Calculated properties

DD-PBE0 + transition-state theory with r2SCAN prefactors gives interstitial H in non-crystalline In-Si oxide of metal ratio In:Si = 14:1 (152-atom sample no. 2) (remark: a learned potential made the glass; the activation energy is too high, to judge by measurements on In-Ga-Zn oxides) an E_a(D) of the defect (q = +1, 100–400 °C) of 1.09 eV and a log10 of the diffusion prefactor in cm²/s (charge +1, 100 to 400 °C) of -2.0.
HSE06 (relaxed in HSE06) + transition-state theory with r2SCAN prefactors gives H at an interstitial site in amorphous In-Sn-Zn oxide (In:Sn:Zn = 3:1:2 at. ratio) (mean over samples) (remark: a learned potential made the glass; the activation energy is too high, to judge by measurements on In-Ga-Zn oxides) an E_a(D) of the defect (q = +1, 100–400 °C) of 1.08 eV.
HISS + transition-state theory with r2SCAN prefactors gives interstitial H in amorphous In-Ga-Sn oxide (In:Ga:Sn = 4:1:1) (155-atom sample no. 2) (remark: a learned potential made the glass; the activation energy is too high, to judge by measurements on In-Ga-Zn oxides) an E_a(D) of the defect (q = +1, 100–400 °C) of 1.20 eV and a log10 of the diffusion prefactor in cm²/s (charge +1, 100 to 400 °C) of -2.0.
HISS + transition-state theory with r2SCAN prefactors predicts that interstitial H in non-crystalline Sn-Zn oxide of metal ratio Sn:Zn = 1:2 (154-atom sample no. 4) (remark: a learned potential made the glass; the activation energy is too high, to judge by measurements on In-Ga-Zn oxides) has an E_a(D) of the defect (q = +1, 100–400 °C) of 0.91 eV and a log10 of the diffusion prefactor in cm²/s (charge +1, 100 to 400 °C) of -2.3.
HISS + transition-state theory with r2SCAN prefactors gives interstitial H in non-crystalline In-Mg oxide of metal ratio In:Mg = 5:1 (145-atom sample no. 2) (remark: a learned potential made the glass; the activation energy is too high, to judge by measurements on In-Ga-Zn oxides) an E_a(D) of the defect (q = +1, 100–400 °C) of 1.49 eV and a log10 of the diffusion prefactor in cm²/s (charge +1, 100 to 400 °C) of -1.0.
r2SCAN + transition-state theory gives H at an interstitial site in amorphous In-Ga-Zn oxide (In:Ga:Zn = 10:1:1 at. ratio) (177-atom sample no. 2) (remark: a learned potential made the glass; the activation energy is too high, to judge by measurements) an E_a(D) of the defect (q = +1, 100–400 °C) of 1.23 eV and a log10 of the diffusion prefactor in cm²/s (charge +1, 100 to 400 °C) of -1.6.
HISS + transition-state theory with r2SCAN prefactors predicts that a-SnO2:H_i (mean over samples) (remark: a learned potential made the glass; the activation energy is too high, to judge by measurements on In-Ga-Zn oxides) has an E_a(D) of the defect (q = +1, 100–400 °C) of 1.32 eV.
HISS + transition-state theory with r2SCAN prefactors gives interstitial H in non-crystalline Ga-Zn oxide of metal ratio Ga:Zn = 2:1 (168-atom sample no. 7) (remark: a learned potential made the glass; the activation energy is too high, to judge by measurements) an E_a(D) of the defect (q = +1, 100–400 °C) of 1.04 eV and a log10 of the diffusion prefactor in cm²/s (charge +1, 100 to 400 °C) of -2.6.
DD-PBE0 + transition-state theory with r2SCAN prefactors predicts that oxygen vacancy (V_O) in a-Ga2O3 (180-atom sample no. 1) (remark: a learned potential made the glass; not checked against measurements) has an E_a(D) of the defect (q = +2, 100–400 °C) of 2.05 eV and a log10 of the diffusion prefactor in cm²/s (charge +2, 100 to 400 °C) of -0.5.
HISS + transition-state theory with r2SCAN prefactors predicts that H at an interstitial site in amorphous In-Ga-Zn oxide (In:Ga:Zn = 1:1:2 at. ratio) (162-atom sample no. 6) (remark: a learned potential made the glass; the activation energy is too high, to judge by measurements) has an E_a(D) of the defect (q = +1, 100–400 °C) of 1.14 eV and a log10 of the diffusion prefactor in cm²/s (charge +1, 100 to 400 °C) of -1.7.
r2SCAN + transition-state theory predicts that V_O defect in amorphous In-Zn oxide, In/Zn = 1/1 (162-atom sample no. 3) (remark: a learned potential made the glass; not checked against measurements; corrected for the glass's own relaxation) has an E_a(D) of the defect (q = +2, 100–400 °C) of 1.00 eV and a log10 of the diffusion prefactor in cm²/s (charge +2, 100 to 400 °C) of -2.1.
HISS + transition-state theory with r2SCAN prefactors gives interstitial H in amorphous In-Hf-Zn oxide (In:Hf:Zn = 3:1:2) (145-atom sample no. 4) (remark: a learned potential made the glass; the activation energy is too high, to judge by measurements on In-Ga-Zn oxides) an E_a(D) of the defect (q = +1, 100–400 °C) of 1.23 eV and a log10 of the diffusion prefactor in cm²/s (charge +1, 100 to 400 °C) of -1.5.